Calculated properties

## a-SiO2 (4.1 OH/nm²), band of the bend of OH bonded to Si (mixed with the Si-O stretch of OH bonded to Si; the lower in wavenumber of 2 such; one mode per cell) at the reacting site after the step O-H* + SiMe3(NMe2) → O-SiMe2(NMe2)* + CH4, simulation cell of 1.5 nm²
rev-vdW-DF2 results
remark: such values missed their lab check in r2SCAN+rVV10; one small patch, and a learned potential made the glass; the product may have lower forms
ν̃_harm: 1055 1/cm